First-principles data

We ran r2SCAN meta-GGA on tetragonal Lu₃Y₄Pd₄ (space group No. 139) and found that its E_form is -0.65 eV atom⁻¹.
When tetragonal Mg₄Hf₄Zr₈N₁₆H (space group No. 107) is calculated with r2SCAN meta-GGA, the E_form is -1.69 eV atom⁻¹.
We ran r2SCAN meta-GGA on Sc2Ni12Ge7 (space group P-6) and found that its E_form is -0.45 eV atom⁻¹.
When hexagonal Pt₂BiSb (space group No. 187) is calculated with r2SCAN+rVV10, the E_form is -0.33 eV atom⁻¹.